Relaxed structures from a DFT study of P on Si's site next to Y on Zr's site in ZrSiO4 (I41/amd)

They can include metastable forms, forms that only their symmetry keeps from distorting, and reference structures, such as a clean host or a free molecule. Many lattices were held, and may come from another functional. Learned potentials proposed many of the starting structures, and made any amorphous part.

A supercell with the defect (120 O, 1 P, 29 Si, 1 Y and 29 Zr atoms, charge +1, net moment 1 μB), relaxed in HSE06:
180
Lattice="-9.9342 3.3114 -8.982 3.3114 9.9342 8.982 9.9342 -3.3114 -8.982" pbc="T T T"
O -0.001 0.415 -16.785
Si -0.001 1.637 -15.712
O -1.219 1.641 -14.63
O 1.216 1.65 -14.636
Zr -3.303 1.709 -14.201
O 3.32 -0.438 -13.81
O -0.009 3.749 -13.133
Zr 0.007 1.655 -12.722
O -4.517 1.673 -12.299
O -2.095 1.675 -12.301
O 2.096 1.656 -12.306
O 2.079 4.965 -11.649
Zr 6.637 -1.651 -11.225
Si -3.306 1.703 -11.209
Si 3.312 1.656 -11.228
Zr -0.012 4.962 -11.225
O 0.007 0.439 -10.819
O -6.613 2.873 -10.808
O -0.006 2.873 -10.802
O 3.303 2.872 -10.15
O -3.307 2.953 -10.162
O 3.319 0.44 -10.15
O 3.308 7.047 -10.149
Si 0.001 1.65 -9.733
Si 6.625 1.659 -9.736
Zr -3.319 5.027 -9.74
Zr 3.277 4.96 -9.727
O 5.426 -1.658 -9.303
O 7.848 -1.672 -9.302
O -5.404 4.98 -9.313
O -1.231 4.985 -9.303
O 1.195 4.971 -9.304
O 5.344 4.967 -9.311
O 1.216 1.644 -8.652
O 5.406 1.664 -8.659
O -1.216 1.655 -8.65
O 1.211 8.275 -8.65
Zr -3.31 1.785 -8.255
Si 6.638 -1.659 -8.218
Zr 3.316 1.657 -8.234
Si -6.622 4.968 -8.236
Si -0.017 4.971 -8.222
Zr 3.318 8.263 -8.234
O 3.34 -0.431 -7.807
O 3.283 3.746 -7.81
O -3.312 3.8 -7.816
O -3.314 6.222 -7.81
O 3.286 6.182 -7.808
O -6.62 3.749 -7.159
O 6.602 3.759 -7.166
O -6.621 6.182 -7.155
O 6.605 6.186 -7.157
O 6.631 -0.438 -7.142
O -0.015 3.745 -7.149
O -0.008 6.181 -7.129
Zr -0.002 8.279 -6.781
Zr 0.014 1.636 -6.746
Zr 6.625 1.671 -6.748
Si -3.314 5.013 -6.729
Si 3.289 4.963 -6.735
O 2.096 1.648 -6.317
O 8.711 1.637 -6.314
O -4.522 1.667 -6.336
O -2.097 1.661 -6.338
O 4.532 1.662 -6.32
O -4.524 8.291 -6.326
O -2.08 8.286 -6.303
O 2.077 8.273 -6.305
O 4.521 8.269 -6.326
O -4.53 4.979 -5.657
O -2.094 4.99 -5.658
O 2.075 4.97 -5.653
O 4.509 4.962 -5.66
O 8.697 4.935 -5.641
Si -3.309 1.648 -5.247
Si 9.931 1.646 -5.24
Si 3.316 1.655 -5.241
Zr -0.006 4.909 -5.229
Zr -6.625 4.969 -5.241
Zr 6.587 4.974 -5.242
Si -3.314 8.284 -5.241
Si 3.309 8.274 -5.241
O -0.005 0.419 -4.834
O 6.621 0.456 -4.814
O -0.004 2.844 -4.826
O 6.619 2.888 -4.833
O -6.626 7.058 -4.823
O -0.002 7.093 -4.779
O 6.635 7.065 -4.827
O 0.002 9.458 -4.779
O 3.324 0.439 -4.162
O -3.304 2.866 -4.17
O 3.305 2.873 -4.164
O 9.934 2.877 -4.171
O -3.333 7.064 -4.165
O 3.328 7.057 -4.162
O -3.33 9.499 -4.159
O 3.331 9.492 -4.163
P 0 8.275 -3.787
Si 0 1.624 -3.744
Si 6.62 1.684 -3.744
Zr -3.319 4.966 -3.745
Zr 3.302 4.962 -3.742
Zr 9.934 4.967 -3.704
Si -6.639 8.274 -3.747
Si 6.642 8.282 -3.749
O -1.217 4.921 -3.34
O 1.206 4.924 -3.338
O -5.405 4.965 -3.324
O 5.401 4.983 -3.328
O 7.837 4.981 -3.322
O -1.203 8.276 -2.839
O 1.203 8.275 -2.839
O -1.22 1.62 -2.672
O 1.22 1.621 -2.675
O 5.402 1.692 -2.67
O 7.838 1.693 -2.67
O -5.422 8.275 -2.667
O 5.424 8.283 -2.67
O 7.858 8.283 -2.669
Si -0.006 4.889 -2.25
Si 6.619 4.995 -2.25
Zr -3.368 8.283 -2.255
Zr 3.37 8.28 -2.256
Zr 3.309 1.658 -2.249
O -3.308 3.751 -1.83
O 3.305 3.754 -1.832
O 9.93 3.752 -1.826
O -3.305 6.187 -1.836
O 3.3 6.188 -1.833
O 9.936 6.184 -1.825
O -3.313 10.375 -1.835
O -0.004 3.664 -1.186
O 6.618 3.783 -1.168
O -0.004 6.07 -1.162
O 6.627 6.206 -1.168
O 0.004 10.476 -1.105
Si 3.306 4.97 -0.752
Y 0.001 8.241 -0.781
Si -3.307 11.589 -0.751
Zr 0.005 1.616 -0.743
Si 9.932 4.968 -0.75
Zr 6.659 8.29 -0.744
O -2.178 8.308 -0.368
O 2.18 8.298 -0.369
O 2.097 1.645 -0.332
O 4.593 8.274 -0.328
O -2.099 4.956 0.331
O 2.096 4.953 0.333
O 4.527 4.977 0.321
O 8.72 4.973 0.332
O -4.524 11.582 0.327
O -2.091 11.597 0.332
Zr -0.001 4.92 0.735
Zr 6.611 4.995 0.749
Si -3.361 8.286 0.734
Si 3.363 8.272 0.734
O -0.002 2.848 1.171
O -0.001 7.007 1.221
O 6.653 7.069 1.177
O 0.002 9.525 1.358
O 3.335 7.059 1.82
O 3.329 9.484 1.822
O 9.942 7.063 1.856
Zr 3.307 4.962 2.24
Zr -3.322 11.595 2.242
Si 0 8.141 2.332
Si 6.649 8.286 2.251
O 1.218 4.945 2.669
O 1.238 8.244 3.341
O 5.427 8.284 3.324
O 7.86 8.276 3.338
Zr 3.348 8.264 3.741
O 3.308 6.18 4.158
O 0.001 10.359 4.805
Zr 6.632 8.284 5.245
O 2.097 8.271 5.663
O 4.533 8.269 5.656
Si 3.315 8.261 6.735
O 3.317 9.471 7.82
